formula  system  functional  remark  ΔEB(Zn 2p) with respect to the pristine-film Zn average [eV]
amorphous In-Ga-Zn oxide (In:Ga:Zn = 1:3:6)  Zn atom (with a share of the trapped electrons; neighbours O at 2.02, 2.05 and 2.12 Å; nearest metal Ga at 2.34 Å; 1.62 Å from the defect) at an O vacancy (charge 0; the missing O was bonded to 1 Ga and 2 Zn; nearest metals Ga at 1.5 Å, Zn at 1.6 Å, Zn at 2.6 Å, Ga at 2.9 Å and Zn at 3.7 Å)  HSE06 ΔSCF on r2SCAN geometries  not checked against measurements; a learned potential made the glass; includes a lasting rearrangement of the glass  0.00